cubic titanium aluminum oxide (Ti3Al2O) in P4_132, No. 213 by DFT-r2SCAN → E_form -1.28 eV atom⁻¹
SrBiCoSbO6 in Pc by r2SCAN+U → E_form -1.91 eV atom⁻¹
Sr2Sc2O5 in P21/c by r2SCAN+rVV10 → average volume per atom 14.0 Å³/atom
hexagonal ordered Ba0.5Sr0.5In2 in P-6m2, No. 187 by DFT-r2SCAN → net magnetic moment μ 0.00 μB per atom
orthorhombic iron cobalt nickel boride (Fe2CoNi3B3) in Fmmm, No. 69 by DFT-r2SCAN → E_form -0.23 eV atom⁻¹
tetragonal intermetallic Mn2Pt2Al in I4/mmm, No. 139 by DFT-r2SCAN → largest atom-resolved magnetic moment 4.01 μB, saturation magnetisation μ_0M_s 0.00 T, absolute DOS spin polarization at E_F 0.00 %, ferromagnetic stabilization energy relative to the lowest competing magnetic order -142 meV per magnetic atom
rhombohedral magnesium telluride (MgTe) in R3m, No. 160 by DFT-HSE06 → theoretical band gap 1.86 eV [experiment: MgTe (phase not stated): band gap = 3.49 eV]
hexagonal GeTaN3 in P6_1, No. 169 by DFT-r2SCAN → net magnetic moment μ 0.00 μB per atom